DFT results

When a sheet of WMo2S5Te (space group Cm) (2 layers) is calculated with vdW-DF-cx (remark: doubtful), the ionization potential is 4.42 eV.
We ran DFT (PBEsol) on the orthorhombic ordered Cs0.5Rb0.5Au (110) surface (space group Amm2) (12.1 Å film) and found that its ionization potential is 2.83 eV.